Crystal; System; Functional; Remark; Energy referenced to the polar Pca21 structure [meV per formula unit]
HfO2 in the tetragonal P42/nmc structure with Se substituted on 1.56% of the anion sites; Hf32O63Se supercell, zero stress; LDA; "the same calculation in r2SCAN+rVV10 missed its lab check; the tetragonal cell is distorted, and is tetragonal only on average"; 70.2
monoclinic (P21/c) Hf0.5Zr0.5O2 with N on 1.56% of the anion sites and F on 1.56% of the anion sites; stress-free, one quasi-random Hf16Zr16O62NF cell; r2SCAN; not checked against measurements; -58.2
t-phase Hf0.75Zr0.25O2 (P42/nmc) with 6.25% Ca (cation-site basis) and 3.12% compensating O vacancies (O-site basis); no applied stress, one SQS realization with cell contents Hf23Zr7Ca2O62; r2SCAN; "the same calculation in r2SCAN+rVV10 missed its lab check; the tetragonal cell is distorted, and is tetragonal only on average"; -11.7
antipolar orthorhombic (Pbca) HfO2 with Al on 6.25% of the cation sites and W on 3.12% of the cation sites; stress-free, one quasi-random Hf29Al2WO64 cell; r2SCAN+rVV10; not checked against measurements; -3.8